DFT results

Task: estimate the r²SCAN result for orthorhombic strontium indium germanide (SrIn$_4$Ge$_2$) (space group Cmmm, No. 65).
Answer: Drude plasma frequency 5.44 eV, rms Fermi velocity ⟨v_F²⟩^(1/2) 7.89 ×10⁵ m/s, λ × ρ$_0$ 14.0 ×10⁻¹⁶ Ω m², ħω_p,min 4.93 eV, largest principal value of ω$_p$ 6.28 eV and ρ$_{0λ}$ along the best axis 10.3 ×10⁻¹⁶ Ω m²

Q: What does r²SCAN+rVV10 shifted to the HSE06 gap give for monoclinic C$_{14}$H$_{14}$Br$_2$NbO$_4$ (space group C2/c, No. 15)?
A: The real part of the refractive index for E ∥ b at 589 nm is 1.93, the refractive index at 589 nm in a direction 12° from the a axis is 1.99 and the n(589 nm) at 30° from c is 2.10.

Task: estimate the r²SCAN result for monoclinic Y$_4$SiAs$_2$S (space group P2/m, No. 10).
Answer: EFG V$_{zz}$ (Si) 0.76 ×10²¹ V/m², EFG asymmetry (Si) 0.85, EFG V$_{zz}$ (S) -1.14 ×10²¹ V/m², EFG asymmetry (S) 0.69, unsigned quadrupole coupling constant (QCC) of S 1.91 MHz and highest NQR transition frequency for S 1.03 MHz

Task: estimate the r²SCAN+U+rVV10 result for monoclinic copper gold chloride (Cu$_2$AuCl$_6$) (space group C2/c, No. 15).
Answer: μ_0M_s 0.057 T and spin polarization at the Fermi level -100 %

Q: What does r²SCAN give for orthorhombic gallium plutonium sulfide (GaPu$_3$S$_6$) (space group Cmc2$_1$, No. 36)?
A: The computed minimum vertical gap between the valence and conduction bands is 0.55 eV and the computed band gap with SOC is 0.46 eV.

Task: estimate the r²SCAN result for orthorhombic La$_4$AlSn$_3$ intermetallic (space group Pmm2, No. 25).
Answer: magnetization M 0.0 μB/atom

Task: estimate the r²SCAN+U+rVV10 result for monoclinic thallium lead manganese chloride (Tl$_2$PbMnCl$_8$) (space group P2/m, No. 10).
Answer: magnetization M 0.0 μB/atom

Task: estimate the HSE result for rhombohedral CaZnPI (space group R$\bar{3}$m, No. 166).
Answer: computed minimum vertical gap between the valence and conduction bands 1.95 eV, computed band gap with SOC 1.86 eV and computed smallest same-k valence-to-conduction gap with SOC 1.86 eV

Q: What does r²SCAN give for Y3MgCu2 (space group P4/mmm)?
A: The V/N is 23 Å³ per atom.

Task: estimate the r²SCAN+rVV10 result for monoclinic barium palladium phosphide (Ba$_2$PdP$_2$) (space group C2/m, No. 12).
Answer: avg. Bader charge (Ba) 1.28 e, avg. Bader charge (Pd) -0.46 e and avg. Bader charge (P) -1.05 e

Q: What does r²SCAN give for NiMnSe3 (space group R-3)?
A: The EFG V$_{zz}$ (Ni) is -0.43 ×10²¹ V/m², the EFG asymmetry (Ni) is 0.00, the unsigned quadrupole coupling constant (QCC) of Ni is 1.68 MHz, the highest NQR transition frequency for Ni is 0.842 MHz, the EFG V$_{zz}$ (Mn) is 0.43 ×10²¹ V/m² and the EFG asymmetry (Mn) is 0.00.

Task: estimate the r²SCAN result for rhombohedral Ta$_2$CoAl$_3$ intermetallic (space group R$\bar{3}$m, No. 166) (remark: metallic, and in good metals electrons carry most of the heat).
Answer: electronic thermal conductivity from the Wiedemann–Franz law at 300 K 18 W/m-K, K/G 1.37, longitudinal wave speed c$_L$ 6.11 km/s, speed of sound (transverse waves) 3.72 km/s, average elastic wave velocity v$_m$ 4.11 km/s, Θ$_D$ 500 K and lower limit of lattice thermal conductivity 1.3 W/m-K

Q: What does r²SCAN+rVV10 give for monoclinic Sr$_2$SbO$_2$Te$_2$ (space group C2/m, No. 12)?
A: The Drude plasma frequency is 2.09 eV, the rms Fermi velocity ⟨v_F²⟩^(1/2) is 4.73 ×10⁵ m/s, the λ × ρ$_0$ is 54.1 ×10⁻¹⁶ Ω m², the ħω_p,min is 0.43 eV, the largest principal value of ω$_p$ is 3.26 eV and the ρ$_{0λ}$ along the best axis is 22.6 ×10⁻¹⁶ Ω m².

Task: estimate the r²SCAN result for La2ScZrPt2 (space group Ibam).
Answer: per-atom electron population of the occupied La(5d) states 2.3, mean energy of the filled lanthanum 5d states measured from the Fermi level -1.53 eV, per-atom electron population of the occupied La(4f) states 0.1, mean energy of the filled lanthanum 4f states measured from the Fermi level -1.85 eV, per-atom electron population of the occupied Sc(3d) states 1.8 and mean energy of the filled scandium 3d states measured from the Fermi level -2.04 eV

Task: estimate the r²SCAN+rVV10 result for orthorhombic La$_4$SeS$_3$ (space group Cmmm, No. 65) (remark: metallic, and in good metals electrons carry most of the heat).
Answer: K/G 2.08, longitudinal wave speed c$_L$ 4.85 km/s, speed of sound (transverse waves) 2.62 km/s, average elastic wave velocity v$_m$ 2.93 km/s, Θ$_D$ 294 K and lower limit of lattice thermal conductivity 0.64 W/m-K

Q: What does r²SCAN give for tetragonal Li$_2$MnSiS$_4$ (space group I$\bar{4}$, No. 82)?
A: The ab-plane hole mass is 3.4 m_e and the hole effective mass along the c axis is 5.4 m_e.